3R-copper aluminum oxide by HSE06 => calculated band gap E_g 3.49 eV
KBS2 in R-3c by HSE06 => calculated band gap E_g 3.76 eV
magnesium orthotellurate in R3̄, no. 148 by DD-r2SCANH with spin-orbit coupling => calculated band gap E_g 6.96 eV
Ba2YPaO6 in Fm-3m by HSE06 => calculated band gap E_g 5.54 eV